DFT results

Task: estimate the HSE06+D3(BJ) result for an extra oxygen atom in an interstitial position near the boundary between HfO2 (amorphous) and MoS2 (monolayer) (at a depth of 5.5 Å in amorphous HfO2 from interface 1, bonded to 1 Hf + 1 O for q = +1 and to 3 Hf for q = -2) (remark: one site in one model; one charge is only metastable; the glass itself may hold the carrier; this method missed its lab check; includes rebonding).
Answer: vertical transition level εv(+1 → 0) above the monolayer MoS2 valence band maximum 1.96 eV, E_relax after vertical transition (+1 → 0) 2.01 eV and mass-weighted displacement ΔQ between charge states +1 and 0 16.2 amu^½ Å

Q: What does HSE06+D3(BJ) give for an extra hydrogen atom in an interstitial position near the boundary between SiO2 (amorphous) and MoS2 (monolayer) (0.4 Å from interface 2 on the monolayer MoS2 side, q = +1: bonded to 1 O, q = -1: bonded to 1 S) (remark: one site in one model; a metastable level; this method missed its lab check)?
A: The vertical transition level εv(0 → -1) above the monolayer MoS2 valence band maximum is 2.20 eV, the E_relax after vertical transition (0 → -1) is 0.32 eV and the mass-weighted displacement ΔQ between charge states 0 and -1 is 3.1 amu^½ Å.